Cd$_3$Mg$_2$ZnS$_4$Se$_2$ in P3m1 was studied in HSE06 hybrid DFT (remark: doubtful: it includes the strain energy of another functional's geometry), where its energy of mixing from Cd3Zn3S4Se2 and Cd3Mg3S4Se2 in the P3m1 structure equals -2.796 meV/atom.

Within HSE06 hybrid DFT, Cd3MgZn2S4Se2 in P3m1 (remark: doubtful: it includes the strain energy of another functional's geometry) is found to have an energy of mixing from Cd3Zn3S4Se2 and Cd3Mg3S4Se2 in the P3m1 structure of 11.54 meV/atom.